tetragonal LaO4Sr3 (I4/mmm)
functional: r²SCAN
formation energy: -2.9 eV atom⁻¹

rhombohedral MgS2Sb2Se2 (R-3m)
functional: r²SCAN+rVV10
magnetization M: 0.0 μB per atom